{"compound": "free-standing (111) slab of polar orthorhombic (Pca21) HfO2 with 2 cation layers", "system": "top and bottom surfaces each with 4 adsorbed H2O per 45 Å² cell, polar direction c", "method": "HSE06 on r2SCAN+rVV10 geometries", "remark": "not checked against measurements; includes the effect of the field from its faces' net charge", "slab energy in excess of the bulk crystal and free H2O at 0 K, divided by the total area of both surfaces [J/m2]": -0.189, "formation energy relative to monoclinic P21/c bulk and gas-phase H2O at 0 K [meV per cation]": -60.2}
{"compound": "free-standing (001) slab of polar orthorhombic (Pca21) ZrO2 with 4 cation layers", "system": "polar c axis, 2 O replaced by 2 F apiece on each surface per 27 Å² cell, faces labeled by the as-cut polarization", "method": "LDA on r2SCAN+rVV10 geometries", "remark": "not checked against measurements; the film left that phase as it relaxed, and what it became depends on the search", "slab excess energy over the bulk crystal and isolated HF and H2O at 0 K, divided by the combined area of both faces [J/m2]": -1.541, "E_rel w.r.t. bulk monoclinic P21/c, HF(g) and H2O(g) at 0 K [meV per cation]": -601.9, "vacuum level on the side the polarization points toward minus that on the opposite side [eV]": 0.00}
{"compound": "unsupported 8-cation-layer Hf0.5Zr0.5O2 (100) slab cleaved from the tetragonal P42/nmc phase", "system": "indexing basis (a, b, c) = (3.6, 3.6, 5.2) Å, interleaved Hf and Zr planes, ε_∥ = -3% (biaxial), both faces bare", "method": "PBEsol on r2SCAN+rVV10 geometries", "remark": "not checked against measurements; the film left that phase as it relaxed, and what it became depends on the search", "(E_slab − N·E_bulk)/(2A), with E_bulk at the same strain as the slab [J/m2]": 1.314, "E − E_bulk(monoclinic P21/c, unstrained) [meV per cation]": 487.5, "vacuum-level difference ΔE_vac between the two sides (absolute value) [eV]": 0.17}